Simulation summary

wurtzite CdSe in P63mc / GW (G0W0@PBE) / calculated E_g (direct) 1.124 eV [lab value: band gap 1.74 eV (hexagonal)]
WMo2VS8 in P3m1, #156, under uniaxial strain of +3% in the [11-20] direction, other dimensions fixed / PBE+D3(BJ) / average DOS within approximately ±0.4 eV of the Fermi level 0.151 states/eV per atom / spin polarization P close to the Fermi level -25.99 % / maximum spin magnetic moment on a single atom 0.732 μ_B / E(ε) − E(0) 9.603 meV/atom / uniaxial normal stress (compression negative) 6.041 GPa
SnGeSeTe in Pmc21, #26, ε_biax = -2% in the (100) plane / mBJ / calculated E_g (direct) 0.836 eV
V2MoReSeS7, atomically thin sheet, same cell size and shape as W2MoReSeS7 / HSEsol / magnetization M 0.08 μB per atom
LaBi2O4Cl in P4/mmm, #123, +1.5% shear, axes [110] and [001] / PBEsol (remark: without LO-TO splitting) / highest optical phonon frequency at Γ 506 1/cm
Sc2Ge2S5 in P-3m1, #164 / rVV10 / theoretical density 3.409 g/cm^3 / mean NN distance 2.629 Å / lattice parameter a 3.810 Å / c-axis lattice parameter 15.32 Å / average distance from the S site to its first coordination shell 2.689 Å
Pb2InPO6 in Pmm2 / rev-vdW-DF2 / CBM effective mass 0.31 m0
Ti2VCN2 in P-3m1, #164, under uniaxial strain of -0.8% in the [0001] direction / PBE (remark: doubtful) / average DOS within approximately ±0.2 eV of the Fermi level 0.467 states/eV per atom / E(ε) − E(0) 0.815 meV/atom / uniaxial normal stress (compression negative) -3.375 GPa
CdMnS2 in P3m1, #156 / WC (remark: not the ground state) / maximum spin magnetic moment on a single atom 4.190 μ_B
VSnO4 in Pnc2 / rSCAN (remark: doubtful: the gap is so narrow that the bands may be inverted) / CBM effective mass 1.33 m0
ordered Zn0.5Cd0.5O in P4/mmm, #123, ε_biax = +1.2% in the (100) plane / rev-vdW-DF2+U / calculated band gap 0.00 eV
Mg2CdZnO4 in P4/mmm, #123, at 12 gigapascals / PBEsol / calculated band gap 0.29 eV